Computed values

Ti(HF)(NH)F$_{2}$ adsorbed on TiN(100) exposing both N and Ti atoms by rev-vdW-DF2 (remark: some starts fell apart, so it may be short-lived) → shortest interfacial Ti–N bond, adsorbate Ti to surface N 1.94 Å, nearest-neighbour distance from adsorbate Ti to surface Ti 2.75 Å, shortest interfacial F–Ti bond, adsorbate F to surface Ti 2.18 Å, shortest interfacial N–Ti bond, adsorbate N to surface Ti 2.09 Å, longest titanium-fluorine bond length in the adsorbate 2.40 Å, F–H bond length in the adsorbate 1.02 Å